We ran a learned potential, on slabs that it relaxed and DFT didn't on aluminum tin sulfide (Al₂SnS₄) (space group I4, #79) and found that its mean surface energy of the equilibrium shape, from slabs that a learned potential relaxed and DFT didn't is 0.38 J/m², its share of the equilibrium shape on its main form of face, from slabs that a learned potential relaxed and DFT didn't is 38 %, its flatness of the equilibrium shape, from slabs that a learned potential relaxed and DFT didn't is 1, its elongation of the equilibrium shape, from slabs that a learned potential relaxed and DFT didn't is 3.04 and its sphericity of the equilibrium shape, from slabs that a learned potential relaxed and DFT didn't is 0.82.

When gallium ferrite (FeGaO₃) (space group R3̄, #148) is calculated with a learned potential, on slabs that it relaxed and DFT didn't, the mean surface energy of the equilibrium shape, from slabs that a learned potential relaxed and DFT didn't is 1.59 J/m², the share of the equilibrium shape on its main form of face, from slabs that a learned potential relaxed and DFT didn't is 27 %, the flatness of the equilibrium shape, from slabs that a learned potential relaxed and DFT didn't is 1.12, the elongation of the equilibrium shape, from slabs that a learned potential relaxed and DFT didn't is 1 and the sphericity of the equilibrium shape, from slabs that a learned potential relaxed and DFT didn't is 0.96.

When AlB2-type chromium diboride is calculated with a learned potential, on slabs that it relaxed and DFT didn't, the mean surface energy of the equilibrium shape, from slabs that a learned potential relaxed and DFT didn't is 2.06 J/m², the share of the equilibrium shape on its main form of face, from slabs that a learned potential relaxed and DFT didn't is 82 %, the flatness of the equilibrium shape, from slabs that a learned potential relaxed and DFT didn't is 1.09, the elongation of the equilibrium shape, from slabs that a learned potential relaxed and DFT didn't is 1 and the sphericity of the equilibrium shape, from slabs that a learned potential relaxed and DFT didn't is 0.89.

When scrutinyite (lead dioxide) is calculated with a learned potential, on slabs that it relaxed and DFT didn't, the mean surface energy of the equilibrium shape, from slabs that a learned potential relaxed and DFT didn't is 0.99 J/m², the share of the equilibrium shape on its main form of face, from slabs that a learned potential relaxed and DFT didn't is 42 %, the flatness of the equilibrium shape, from slabs that a learned potential relaxed and DFT didn't is 1.28, the elongation of the equilibrium shape, from slabs that a learned potential relaxed and DFT didn't is 1.07 and the sphericity of the equilibrium shape, from slabs that a learned potential relaxed and DFT didn't is 0.92.

When sodium gold germanide (Na₃AuGe₅) (space group P6̄2m, #189) (face: (0 0 1)) is calculated with a learned potential, on slabs that it relaxed and DFT didn't, the mean surface energy of the equilibrium shape, from slabs that a learned potential relaxed and DFT didn't is 0.54 J/m², the share of the equilibrium shape on its main form of face, from slabs that a learned potential relaxed and DFT didn't is 27 %, the flatness of the equilibrium shape, from slabs that a learned potential relaxed and DFT didn't is 1, the elongation of the equilibrium shape, from slabs that a learned potential relaxed and DFT didn't is 1.04, the sphericity of the equilibrium shape, from slabs that a learned potential relaxed and DFT didn't is 0.96 and the share of the equilibrium shape on {001}, from slabs that a learned potential relaxed and DFT didn't is 0.00 %.

When ZrSiBi (space group P4/nmm, #129) is calculated with a learned potential, on slabs that it relaxed and DFT didn't, the mean surface energy of the equilibrium shape, from slabs that a learned potential relaxed and DFT didn't is 1.15 J/m², the share of the equilibrium shape on its main form of face, from slabs that a learned potential relaxed and DFT didn't is 26 %, the flatness of the equilibrium shape, from slabs that a learned potential relaxed and DFT didn't is 1.49, the elongation of the equilibrium shape, from slabs that a learned potential relaxed and DFT didn't is 1 and the sphericity of the equilibrium shape, from slabs that a learned potential relaxed and DFT didn't is 0.93.

When molybdenum oxide (Mo₅O₁₂) (space group Ia3̄d, #230) is calculated with a learned potential, on slabs that it relaxed and DFT didn't, the mean surface energy of the equilibrium shape, from slabs that a learned potential relaxed and DFT didn't is 0.82 J/m², the share of the equilibrium shape on its main form of face, from slabs that a learned potential relaxed and DFT didn't is 65 %, the flatness of the equilibrium shape, from slabs that a learned potential relaxed and DFT didn't is 1, the elongation of the equilibrium shape, from slabs that a learned potential relaxed and DFT didn't is 1 and the sphericity of the equilibrium shape, from slabs that a learned potential relaxed and DFT didn't is 0.98.

We ran a learned potential, on slabs that it relaxed and DFT didn't on beryllium selenide (Be₁₀Se₁₁) (space group C2/m, #12) and found that its mean surface energy of the equilibrium shape, from slabs that a learned potential relaxed and DFT didn't is 0.48 J/m², its share of the equilibrium shape on its main form of face, from slabs that a learned potential relaxed and DFT didn't is 58 %, its flatness of the equilibrium shape, from slabs that a learned potential relaxed and DFT didn't is 2.44, its elongation of the equilibrium shape, from slabs that a learned potential relaxed and DFT didn't is 1.4 and its sphericity of the equilibrium shape, from slabs that a learned potential relaxed and DFT didn't is 0.74.